When VNi₅ (space group Cmmm) is calculated with MGGAC, the density of states within about 0.2 eV of the Fermi level is 1.055 states/eV per atom.
We ran PBEsol on Be₂CuAlTe₄ (space group I4̄2m) (remark: without LO-TO splitting) and found that its highest zone-center phonon is 473 cm⁻¹.
When TaW₂S₂Se₄ (space group P3m1) is calculated with r²SCAN+D3(BJ), the density of states within about 0.2 eV of the Fermi level is 0.298 states/eV per atom.
We ran PET-OMAD-S (machine-learned potential) on Hf₂V₃Rh (space group R3̄m) and found that its bulk modulus is 159 GPa.
We ran PBEsol on Si3As4 (space group P-43m) (-4.5% uniaxial strain along [111], other dimensions held) and found that its lowest optical phonon at the zone centre (negative if imaginary) is 83.28 cm⁻¹.
When BaYb2NiO5 (space group Immm) (+0.75% uniaxial strain along [001]) is calculated with HSE06 (remark: 4f moments left out), the magnetic moment is 0.22 μB per atom.
We ran PET-OMat-S (machine-learned potential) on NbRhPtPd (space group P4mm) and found that its bulk modulus is 197 GPa.
When V₆Ga₂C (space group I4/mmm) is calculated with BLYP, the calculated band gap is 0.00 eV.
When selenium trioxide (space group P6₃22) is calculated with PBEsol, the reflectance at 589 nm is 30.62 %, the refractive index at 589 nm is 2.815, the extinction coefficient at 589 nm is 1.294, the refractive index at 193 nm is 2.059 and the extinction coefficient at 193 nm is 1.657.
We ran HSE06 on Au₄Ge (space group P4/nbm) and found that its calculated band gap is 0.00 eV.
When Fe2In (space group P-3m1) is calculated with PET-OMat-S (machine-learned potential), the formation energy is 0.20 eV per atom.
We ran r2SCAN on SrNiSi₂ (space group Cmcm) and found that its volume is 18.3 Å³ per atom.
We ran r2SCAN on Fe3TlGe2 (space group P6/mmm) (remark: not the ground state) and found that its magnetic moment is 1.06 μB per atom.
When Ca2CoRh3 (space group R-3m) is calculated with PBEsol+DMFT, the calculated band gap is 0.00 eV.
When In₂Al₅P₅Sb₂ (space group R3m) is calculated with r2SCAN, the volume is 24.4 Å³ per atom.
When Au₆InSb (space group I4/mmm) is calculated with PBEsol, the formation energy is -0.05 eV per atom.